Simulation summary

Q: What does transition-state theory with Eckart tunneling on PW6B95-D3(BJ)//ωB97X-D3(BJ) give for the gas-phase reaction SiHCl$_3$ + (CH$_3$)$_3$CNH$_2$ → SiCl$_3$NHC(CH$_3$)$_3$ + H$_2$ (remark: the same calculation in ωB97M-V missed its lab check on rates)?
A: The log10 of the rate constant in cm³ molecule⁻¹ s⁻¹ (100 °C, high-pressure limit) is -34.0, the log10 of the rate constant in cm³ molecule⁻¹ s⁻¹ (200 °C, high-pressure limit) is -30.3, the log10 of the rate constant in cm³ molecule⁻¹ s⁻¹ (300 °C, high-pressure limit) is -27.8 and the log10 of the rate constant in cm³ molecule⁻¹ s⁻¹ (400 °C, high-pressure limit) is -25.9.

Task: estimate the transition-state theory with Eckart tunneling on ωB97M-V//ωB97X-D3(BJ) result for the gas-phase reaction CH3CH2OH + Si(CH3)(OSiH3)3 → CH4 + Si(OSiH3)3(OCH2CH3) (second reactant: a molecular model of a methyl; surface modeled: a low-k organosilicate) (remark: not checked against measurements).
Answer: log10 of the rate constant in cm³ molecule⁻¹ s⁻¹ (100 °C, high-pressure limit) -38.6, log10 of the rate constant in cm³ molecule⁻¹ s⁻¹ (200 °C, high-pressure limit) -33.9, log10 of the rate constant in cm³ molecule⁻¹ s⁻¹ (300 °C, high-pressure limit) -30.7 and log10 of the rate constant in cm³ molecule⁻¹ s⁻¹ (400 °C, high-pressure limit) -28.5

Q: What does transition-state theory with Eckart tunneling on r2SCAN-D4//ωB97X-D3(BJ) give for Ni(CH$_2$CHCH$_2$)$_2$ + Si$_2$H$_6$ → Ni(CH$_2$CHCH$_2$)(SiH$_3$) + SiH$_3$CH$_2$CHCH$_2$ (silylation, gas phase) (remark: not checked against measurements; overstated, as the saddle lies below the reactants)?
A: The log10 of the rate constant in cm³ molecule⁻¹ s⁻¹ (100 °C, high-pressure limit) is -23.5, the log10 of the rate constant in cm³ molecule⁻¹ s⁻¹ (200 °C, high-pressure limit) is -20.0, the log10 of the rate constant in cm³ molecule⁻¹ s⁻¹ (300 °C, high-pressure limit) is -17.7 and the log10 of the rate constant in cm³ molecule⁻¹ s⁻¹ (400 °C, high-pressure limit) is -16.1.

Task: estimate the transition-state theory with Eckart tunneling on PBE0-D3(BJ)//ωB97X-D3(BJ) result for ZnCl$_2$ + Si$_2$H$_6$ → Zn(SiH$_3$)Cl + SiH$_3$Cl (silylation, gas phase) (remark: not checked against measurements).
Answer: log10 of the rate constant in cm³ molecule⁻¹ s⁻¹ (100 °C, high-pressure limit) -28.2, log10 of the rate constant in cm³ molecule⁻¹ s⁻¹ (200 °C, high-pressure limit) -25.0, log10 of the rate constant in cm³ molecule⁻¹ s⁻¹ (300 °C, high-pressure limit) -22.9 and log10 of the rate constant in cm³ molecule⁻¹ s⁻¹ (400 °C, high-pressure limit) -21.4

Task: estimate the transition-state theory with Eckart tunneling on ωB97M-V//ωB97X-D3(BJ) result for the gas-phase oxidative addition RhCp(CO) + CH4 → RhH(CH3)Cp(CO) (remark: this method missed its lab check on rates; overstated, as the saddle lies below the reactants; may be far slower at low pressure).
Answer: log10 of the rate constant in cm³ molecule⁻¹ s⁻¹ (100 °C, high-pressure limit) -10.2, log10 of the rate constant in cm³ molecule⁻¹ s⁻¹ (200 °C, high-pressure limit) -10.8, log10 of the rate constant in cm³ molecule⁻¹ s⁻¹ (300 °C, high-pressure limit) -11.1 and log10 of the rate constant in cm³ molecule⁻¹ s⁻¹ (400 °C, high-pressure limit) -11.4

Task: estimate the transition-state theory with Eckart tunneling on ωB97M-V//ωB97X-D3(BJ) (ωB97X-V for some structures) result for WOCl$_4$ + SiH$_4$ → WO(SiH$_3$)Cl$_3$ + HCl (silylation, gas phase) (remark: not checked against measurements).
Answer: log10 of the rate constant in cm³ molecule⁻¹ s⁻¹ (100 °C, high-pressure limit) -32.0, log10 of the rate constant in cm³ molecule⁻¹ s⁻¹ (200 °C, high-pressure limit) -28.0, log10 of the rate constant in cm³ molecule⁻¹ s⁻¹ (300 °C, high-pressure limit) -25.2 and log10 of the rate constant in cm³ molecule⁻¹ s⁻¹ (400 °C, high-pressure limit) -23.3

Task: estimate the transition-state theory with Eckart tunneling on r2SCAN-D4//ωB97X-D3(BJ) result for the gas-phase protolysis InCl3 + HCOOH → In(HCOO)Cl2 + HCl (remark: the same calculation in ωB97M-V missed its lab check on rates; overstated, as the saddle lies below the reactants).
Answer: log10 of the rate constant in cm³ molecule⁻¹ s⁻¹ (100 °C, high-pressure limit) -12.4, log10 of the rate constant in cm³ molecule⁻¹ s⁻¹ (200 °C, high-pressure limit) -12.7, log10 of the rate constant in cm³ molecule⁻¹ s⁻¹ (300 °C, high-pressure limit) -12.9 and log10 of the rate constant in cm³ molecule⁻¹ s⁻¹ (400 °C, high-pressure limit) -13.0

Q: What does transition-state theory with Eckart tunneling on ωB97M-V//ωB97X-D3(BJ) give for the gas-phase reaction Si(CH3)2(N(CH3)2)2 + Si(NH2)4 → Si(CH3)2(NH2)(N(CH3)2) + Si(NH2)3(N(CH3)2) (second reactant: a molecular model of an amino group; surface modeled: silicon nitride) (remark: not checked against measurements; one step's saddle wasn't found in DFT)?
A: The log10 of the rate constant in cm³ molecule⁻¹ s⁻¹ (100 °C, high-pressure limit) is -32.7, the log10 of the rate constant in cm³ molecule⁻¹ s⁻¹ (200 °C, high-pressure limit) is -29.4, the log10 of the rate constant in cm³ molecule⁻¹ s⁻¹ (300 °C, high-pressure limit) is -27.1 and the log10 of the rate constant in cm³ molecule⁻¹ s⁻¹ (400 °C, high-pressure limit) is -25.5.

Task: estimate the transition-state theory with Eckart tunneling on r2SCAN-D4//ωB97X-D3(BJ) result for the gas-phase reaction MoOF4 + Si(CH3)(OSiH3)3 → Mo(OSi(OSiH3)3)(CH3)F4 (second reactant: a molecular model of a methyl; surface modeled: a low-k organosilicate) (remark: not checked against measurements).
Answer: log10 of the rate constant in cm³ molecule⁻¹ s⁻¹ (100 °C, high-pressure limit) -43.2, log10 of the rate constant in cm³ molecule⁻¹ s⁻¹ (200 °C, high-pressure limit) -37.5, log10 of the rate constant in cm³ molecule⁻¹ s⁻¹ (300 °C, high-pressure limit) -33.7 and log10 of the rate constant in cm³ molecule⁻¹ s⁻¹ (400 °C, high-pressure limit) -31.1

Q: What does transition-state theory with Eckart tunneling on r2SCAN-D4//ωB97X-D3(BJ) give for InF$_3$ + Si$_2$H$_6$ → In(SiH$_3$)F$_2$ + SiH$_3$F (silylation, gas phase) (remark: not checked against measurements)?
A: The log10 of the rate constant in cm³ molecule⁻¹ s⁻¹ (100 °C, high-pressure limit) is -14.9, the log10 of the rate constant in cm³ molecule⁻¹ s⁻¹ (200 °C, high-pressure limit) is -14.8, the log10 of the rate constant in cm³ molecule⁻¹ s⁻¹ (300 °C, high-pressure limit) is -14.7 and the log10 of the rate constant in cm³ molecule⁻¹ s⁻¹ (400 °C, high-pressure limit) is -14.6.

Task: estimate the transition-state theory with Eckart tunneling on CCSD(T)//ωB97X-D3(BJ) result for the gas-phase reaction SiH$_3$N(CH$_3$)$_2$ + HCl → SiH$_2$ClN(CH$_3$)$_2$ + H$_2$ (remark: the same calculation in ωB97M-V missed its lab check on rates).
Answer: log10 of the rate constant in cm³ molecule⁻¹ s⁻¹ (100 °C, high-pressure limit) -30.8, log10 of the rate constant in cm³ molecule⁻¹ s⁻¹ (200 °C, high-pressure limit) -27.2, log10 of the rate constant in cm³ molecule⁻¹ s⁻¹ (300 °C, high-pressure limit) -24.7 and log10 of the rate constant in cm³ molecule⁻¹ s⁻¹ (400 °C, high-pressure limit) -23.0

Task: estimate the transition-state theory with Eckart tunneling on r2SCAN-D4//ωB97X-D3(BJ) result for the gas-phase reaction HfCpCl3 + HOSiH2OSiH2OH → Hf(OSiH2OSiH2OH)Cl3 + CpH (path: direct proton transfer from the second OH; second reactant: a molecular model of a pair of neighbouring silanols; surface modeled: silica) (remark: not checked against measurements).
Answer: log10 of the rate constant in cm³ molecule⁻¹ s⁻¹ (100 °C, high-pressure limit) -19.1, log10 of the rate constant in cm³ molecule⁻¹ s⁻¹ (200 °C, high-pressure limit) -18.9, log10 of the rate constant in cm³ molecule⁻¹ s⁻¹ (300 °C, high-pressure limit) -18.7 and log10 of the rate constant in cm³ molecule⁻¹ s⁻¹ (400 °C, high-pressure limit) -18.5

Q: What does transition-state theory with Eckart tunneling on PBE0-D3(BJ)//ωB97X-D3(BJ) give for the gas-phase ligand exchange Nb((CH3)3CN)(N(CH3)2)3 + BH3 → NbH((CH3)3CN)(N(CH3)2)2 + BH2N(CH3)2 (remark: not checked against measurements; in ωB97M-V at 300 °C it's limited by collisions, so only an upper bound; overstated, as the saddle lies below the reactants; a second search found a slower path, over a saddle)?
A: The log10 of the rate constant in cm³ molecule⁻¹ s⁻¹ (100 °C, high-pressure limit) is -9.2, the log10 of the rate constant in cm³ molecule⁻¹ s⁻¹ (200 °C, high-pressure limit) is -9.2, the log10 of the rate constant in cm³ molecule⁻¹ s⁻¹ (300 °C, high-pressure limit) is -9.1 and the log10 of the rate constant in cm³ molecule⁻¹ s⁻¹ (400 °C, high-pressure limit) is -9.1.

Q: What does transition-state theory with Eckart tunneling on PW6B95-D3(BJ)//ωB97X-D3(BJ) give for the gas-phase ligand exchange Ir(C2H4)2Cp + AlH3 → IrH(C2H4)2 + AlH2Cp (remark: not checked against measurements; one step's saddle wasn't found in DFT)?
A: The log10 of the rate constant in cm³ molecule⁻¹ s⁻¹ (100 °C, high-pressure limit) is -20.4, the log10 of the rate constant in cm³ molecule⁻¹ s⁻¹ (200 °C, high-pressure limit) is -17.7, the log10 of the rate constant in cm³ molecule⁻¹ s⁻¹ (300 °C, high-pressure limit) is -16.7 and the log10 of the rate constant in cm³ molecule⁻¹ s⁻¹ (400 °C, high-pressure limit) is -16.1.

Q: What does transition-state theory with Eckart tunneling on PW6B95-D3(BJ)//ωB97X-D3(BJ) give for the ligand-exchange pathway from SiH(CH$_3$)$_3$ + Al(CH$_3$)$_3$ to Si(CH$_3$)$_4$ + AlH(CH$_3$)$_2$ in the gas phase (remark: not checked against measurements)?
A: The log10 of the rate constant in cm³ molecule⁻¹ s⁻¹ (100 °C, high-pressure limit) is -27.7, the log10 of the rate constant in cm³ molecule⁻¹ s⁻¹ (200 °C, high-pressure limit) is -25.1, the log10 of the rate constant in cm³ molecule⁻¹ s⁻¹ (300 °C, high-pressure limit) is -23.3 and the log10 of the rate constant in cm³ molecule⁻¹ s⁻¹ (400 °C, high-pressure limit) is -22.0.

Task: estimate the transition-state theory with Eckart tunneling on PW6B95-D3(BJ)//ωB97X-D3(BJ) result for the vapor-phase exchange reaction of Si(CH$_3$)$_3$(N(CH$_3$)$_2$) with Zn(C$_2$H$_5$)$_2$ producing Si(CH$_2$CH$_3$)(CH$_3$)$_2$(N(CH$_3$)$_2$) and Zn(C$_2$H$_5$)(CH$_3$) (remark: not checked against measurements).
Answer: log10 of the rate constant in cm³ molecule⁻¹ s⁻¹ (100 °C, high-pressure limit) -38.3, log10 of the rate constant in cm³ molecule⁻¹ s⁻¹ (200 °C, high-pressure limit) -34.0, log10 of the rate constant in cm³ molecule⁻¹ s⁻¹ (300 °C, high-pressure limit) -31.1 and log10 of the rate constant in cm³ molecule⁻¹ s⁻¹ (400 °C, high-pressure limit) -29.0

Q: What does transition-state theory with Eckart tunneling on ωB97M-V//ωB97X-D3(BJ) (ωB97X-V for some structures) give for the ligand-exchange pathway from WF$_6$ + AlI$_3$ to WF$_5$I + AlFI$_2$ in the gas phase (remark: not checked against measurements; part of the path wasn't followed, so the barrier may be higher)?
A: The log10 of the rate constant in cm³ molecule⁻¹ s⁻¹ (100 °C, high-pressure limit) is -18.5, the log10 of the rate constant in cm³ molecule⁻¹ s⁻¹ (200 °C, high-pressure limit) is -17.7, the log10 of the rate constant in cm³ molecule⁻¹ s⁻¹ (300 °C, high-pressure limit) is -17.1 and the log10 of the rate constant in cm³ molecule⁻¹ s⁻¹ (400 °C, high-pressure limit) is -16.7.

Q: What does transition-state theory with Eckart tunneling on PW6B95-D3(BJ)//ωB97X-D3(BJ) give for the gas-phase oxidative addition Ru(chd)(CO)2 + NH3 → RuH(NH2)(chd)(CO)2 (chd: 1,3-cyclohexadiene) (remark: the same calculation in ωB97M-V missed its lab check on rates; part of the path wasn't followed, so the barrier may be higher; may be far slower at low pressure)?
A: The log10 of the rate constant in cm³ molecule⁻¹ s⁻¹ (100 °C, high-pressure limit) is -28.9, the log10 of the rate constant in cm³ molecule⁻¹ s⁻¹ (200 °C, high-pressure limit) is -25.7, the log10 of the rate constant in cm³ molecule⁻¹ s⁻¹ (300 °C, high-pressure limit) is -23.5 and the log10 of the rate constant in cm³ molecule⁻¹ s⁻¹ (400 °C, high-pressure limit) is -22.0.

Task: estimate the transition-state theory with Eckart tunneling on PBE0-D3(BJ)//ωB97X-D3(BJ) (ωB97X-V for some structures) result for the protonolysis channel of the gas-phase WCl$_6$ + CH$_3$CH(CH$_3$)OH reaction leading to W(CH$_3$CH(CH$_3$)O)Cl$_5$ + HCl (remark: the same calculation in ωB97M-V missed its lab check on rates).
Answer: log10 of the rate constant in cm³ molecule⁻¹ s⁻¹ (100 °C, high-pressure limit) -23.7, log10 of the rate constant in cm³ molecule⁻¹ s⁻¹ (200 °C, high-pressure limit) -21.9, log10 of the rate constant in cm³ molecule⁻¹ s⁻¹ (300 °C, high-pressure limit) -20.6 and log10 of the rate constant in cm³ molecule⁻¹ s⁻¹ (400 °C, high-pressure limit) -19.7

Task: estimate the transition-state theory with Eckart tunneling on r2SCAN-D4//ωB97X-D3(BJ) result for the gas-phase ligand exchange Al(CH3CH(CH3)O)(CH3)2 + SiH3N(CH3)2 → Al(CH3CH(CH3)O)(N(CH3)2)(CH3) + SiH3CH3 (remark: not checked against measurements).
Answer: log10 of the rate constant in cm³ molecule⁻¹ s⁻¹ (100 °C, high-pressure limit) -19.1, log10 of the rate constant in cm³ molecule⁻¹ s⁻¹ (200 °C, high-pressure limit) -18.8, log10 of the rate constant in cm³ molecule⁻¹ s⁻¹ (300 °C, high-pressure limit) -18.6 and log10 of the rate constant in cm³ molecule⁻¹ s⁻¹ (400 °C, high-pressure limit) -18.4

Task: estimate the transition-state theory with Eckart tunneling on ωB97M-V//ωB97X-D3(BJ) result for the bimolecular oxidative-addition reaction between RhCl(PF₃)₂(g) and NH₃(g) producing RhH(NH₂)Cl(PF₃)₂(g) (remark: this method missed its lab check on rates; may be far slower at low pressure; the pair may be trapped as a complex).
Answer: log10 of the rate constant in cm³ molecule⁻¹ s⁻¹ (100 °C, high-pressure limit) -21.7, log10 of the rate constant in cm³ molecule⁻¹ s⁻¹ (200 °C, high-pressure limit) -20.0, log10 of the rate constant in cm³ molecule⁻¹ s⁻¹ (300 °C, high-pressure limit) -18.9 and log10 of the rate constant in cm³ molecule⁻¹ s⁻¹ (400 °C, high-pressure limit) -18.0

Task: estimate the transition-state theory with Eckart tunneling on r2SCAN-D4//ωB97X-D3(BJ) (ωB97X-V for some structures) result for the gas-phase reaction Ru(cymene) + Si(OH)4 → RuH(OSi(OH)3)(cymene) (second reactant: a molecular model of a silanol, in a model with no Si-H; surface modeled: silica; cymene: p-cymene) (remark: not checked against measurements; another of the model's groups binds in the highest saddle, which may lie too low; needs a change of spin, so may be far slower; overstated, as the saddle lies below the reactants).
Answer: log10 of the rate constant in cm³ molecule⁻¹ s⁻¹ (100 °C, singlet path, high-pressure limit) -9.8, log10 of the rate constant in cm³ molecule⁻¹ s⁻¹ (200 °C, singlet path, high-pressure limit) -11.1, log10 of the rate constant in cm³ molecule⁻¹ s⁻¹ (300 °C, singlet path, high-pressure limit) -12.1 and log10 of the rate constant in cm³ molecule⁻¹ s⁻¹ (400 °C, singlet path, high-pressure limit) -12.8

Task: estimate the transition-state theory with Eckart tunneling on PW6B95-D3(BJ)//ωB97X-D3(BJ) result for the addition reaction CrO$_2$Cl$_2$ + NH$_3$ → CrO(NH$_2$)(OH)Cl$_2$ in the gas phase (remark: not checked against measurements; may be far slower at low pressure).
Answer: log10 of the rate constant in cm³ molecule⁻¹ s⁻¹ (100 °C, high-pressure limit) -33.0, log10 of the rate constant in cm³ molecule⁻¹ s⁻¹ (200 °C, high-pressure limit) -28.9, log10 of the rate constant in cm³ molecule⁻¹ s⁻¹ (300 °C, high-pressure limit) -26.2 and log10 of the rate constant in cm³ molecule⁻¹ s⁻¹ (400 °C, high-pressure limit) -24.2

Q: What does transition-state theory with Eckart tunneling on r2SCAN-D4//ωB97X-D3(BJ) give for the gas-phase abstraction Ru(CH2CHCHCH2)(PhEt) + H → Ru(cyclo[C(CH2CH2)CHCHCHCHCH])(CH2CHCHCH2) + H2 (PhEt: ethylbenzene) (remark: not checked against measurements)?
A: The log10 of the rate constant in cm³ molecule⁻¹ s⁻¹ (100 °C, high-pressure limit) is -12.8, the log10 of the rate constant in cm³ molecule⁻¹ s⁻¹ (200 °C, high-pressure limit) is -12.5, the log10 of the rate constant in cm³ molecule⁻¹ s⁻¹ (300 °C, high-pressure limit) is -12.2 and the log10 of the rate constant in cm³ molecule⁻¹ s⁻¹ (400 °C, high-pressure limit) is -12.0.

Q: What does transition-state theory with Eckart tunneling on PW6B95-D3(BJ)//ωB97X-D3(BJ) give for the gas-phase oxidative insertion of Ir(Me-amd)(CO)$_2$ into HCl to form IrH(Me-amd)Cl(CO)$_2$ (Me-amd: N,N'-dimethylacetamidinate) (remark: the same calculation in ωB97M-V missed its lab check on rates; may be far slower at low pressure)?
A: The log10 of the rate constant in cm³ molecule⁻¹ s⁻¹ (100 °C, high-pressure limit) is -21.6, the log10 of the rate constant in cm³ molecule⁻¹ s⁻¹ (200 °C, high-pressure limit) is -20.0, the log10 of the rate constant in cm³ molecule⁻¹ s⁻¹ (300 °C, high-pressure limit) is -18.8 and the log10 of the rate constant in cm³ molecule⁻¹ s⁻¹ (400 °C, high-pressure limit) is -18.0.

Task: estimate the transition-state theory with Eckart tunneling on PBE0-D3(BJ)//ωB97X-D3(BJ) result for the gas-phase abstraction HfF4 + CH3 → HfF3 + CH3F (remark: not checked against measurements; strong spin-orbit coupling is left out).
Answer: log10 of the rate constant in cm³ molecule⁻¹ s⁻¹ (100 °C, high-pressure limit) -39.2, log10 of the rate constant in cm³ molecule⁻¹ s⁻¹ (200 °C, high-pressure limit) -33.4, log10 of the rate constant in cm³ molecule⁻¹ s⁻¹ (300 °C, high-pressure limit) -29.6 and log10 of the rate constant in cm³ molecule⁻¹ s⁻¹ (400 °C, high-pressure limit) -26.9

Q: What does transition-state theory with Eckart tunneling on CCSD(T)//ωB97X-D3(BJ) give for the gas-phase protolysis Zn(C2H5)2 + CH3OH → Zn(C2H5)(CH3O) + C2H6 (remark: the same calculation in ωB97M-V missed its lab check on rates; its basis overbinds saddles with such heavy atoms, so the barrier is probably too low)?
A: The log10 of the rate constant in cm³ molecule⁻¹ s⁻¹ (100 °C, high-pressure limit) is -21.9, the log10 of the rate constant in cm³ molecule⁻¹ s⁻¹ (200 °C, high-pressure limit) is -20.4, the log10 of the rate constant in cm³ molecule⁻¹ s⁻¹ (300 °C, high-pressure limit) is -19.3 and the log10 of the rate constant in cm³ molecule⁻¹ s⁻¹ (400 °C, high-pressure limit) is -18.5.

Task: estimate the transition-state theory with Eckart tunneling on ωB97M-V//ωB97X-D3(BJ) result for the gas-phase silylation Rh(CH2CHCH2)3 + Si2H6 → Rh(CH2CHCH2)2(SiH3) + SiH3CH2CHCH2 (remark: not checked against measurements).
Answer: log10 of the rate constant in cm³ molecule⁻¹ s⁻¹ (100 °C, high-pressure limit) -21.1, log10 of the rate constant in cm³ molecule⁻¹ s⁻¹ (200 °C, high-pressure limit) -19.9, log10 of the rate constant in cm³ molecule⁻¹ s⁻¹ (300 °C, high-pressure limit) -19.1 and log10 of the rate constant in cm³ molecule⁻¹ s⁻¹ (400 °C, high-pressure limit) -18.5

Q: What does transition-state theory with Eckart tunneling on ωB97M-V//ωB97X-D3(BJ) give for the ligand-exchange pathway from TiBr$_4$ + Si$_2$H$_6$ to TiHBr$_3$ + SiH$_3$SiH$_2$Br in the gas phase (remark: not checked against measurements)?
A: The log10 of the rate constant in cm³ molecule⁻¹ s⁻¹ (100 °C, high-pressure limit) is -30.1, the log10 of the rate constant in cm³ molecule⁻¹ s⁻¹ (200 °C, high-pressure limit) is -26.6, the log10 of the rate constant in cm³ molecule⁻¹ s⁻¹ (300 °C, high-pressure limit) is -24.3 and the log10 of the rate constant in cm³ molecule⁻¹ s⁻¹ (400 °C, high-pressure limit) is -22.7.

Task: estimate the transition-state theory with Eckart tunneling on PW6B95-D3(BJ)//ωB97X-D3(BJ) result for the gas-phase reaction Zn(CH$_3$)$_2$ + N$_2$H$_4$ → Zn(NH$_2$NH)(CH$_3$) + CH$_4$ (remark: the same calculation in ωB97M-V missed its lab check on rates).
Answer: log10 of the rate constant in cm³ molecule⁻¹ s⁻¹ (100 °C, high-pressure limit) -27.4, log10 of the rate constant in cm³ molecule⁻¹ s⁻¹ (200 °C, high-pressure limit) -24.6, log10 of the rate constant in cm³ molecule⁻¹ s⁻¹ (300 °C, high-pressure limit) -22.6 and log10 of the rate constant in cm³ molecule⁻¹ s⁻¹ (400 °C, high-pressure limit) -21.2

Task: estimate the transition-state theory with Eckart tunneling on r2SCAN-D4//ωB97X-D3(BJ) result for the ligand-exchange pathway from NbF$_5$ + SiH(CH$_3$)$_3$ to NbHF$_4$ + SiF(CH$_3$)$_3$ in the gas phase (remark: not checked against measurements).
Answer: log10 of the rate constant in cm³ molecule⁻¹ s⁻¹ (100 °C, high-pressure limit) -21.9, log10 of the rate constant in cm³ molecule⁻¹ s⁻¹ (200 °C, high-pressure limit) -20.3, log10 of the rate constant in cm³ molecule⁻¹ s⁻¹ (300 °C, high-pressure limit) -19.3 and log10 of the rate constant in cm³ molecule⁻¹ s⁻¹ (400 °C, high-pressure limit) -18.6

Q: What does transition-state theory with Eckart tunneling on r2SCAN-D4//ωB97X-D3(BJ) give for the ligand-exchange pathway from Rh(CH$_2$CHCH$_2$)$_3$ + SiH$_2$Cl$_2$ to RhH(CH$_2$CHCH$_2$)$_2$ + SiHCl$_2$CH$_2$CHCH$_2$ in the gas phase (remark: not checked against measurements; part of the path wasn't followed, so the barrier may be higher)?
A: The log10 of the rate constant in cm³ molecule⁻¹ s⁻¹ (100 °C, high-pressure limit) is -26.3, the log10 of the rate constant in cm³ molecule⁻¹ s⁻¹ (200 °C, high-pressure limit) is -24.0, the log10 of the rate constant in cm³ molecule⁻¹ s⁻¹ (300 °C, high-pressure limit) is -22.5 and the log10 of the rate constant in cm³ molecule⁻¹ s⁻¹ (400 °C, high-pressure limit) is -21.4.